* Au3AsTe4 [I-42m, tetragonal], in the unit cell of Cu3AsTe4: r2SCAN wavenumber of the lowest-lying optical phonon at the Brillouin zone centre (negative if imaginary) -31.71 cm^-1
* yttrium oxyselenide (Y2O2Se) [P-3m1, trigonal], uniaxially strained by -3% along [11-20]: r2SCAN mean transverse strain ε_trans 0.870 %